{"compound": "MoTlF4", "space_group": "No. 71", "method": "r2SCAN", "cell volume per atom [Å³/atom]": 17}
{"compound": "Mg5Ir2Pt", "space_group": "I41/amd", "method": "r2SCAN", "cell volume per atom [Å³/atom]": 16}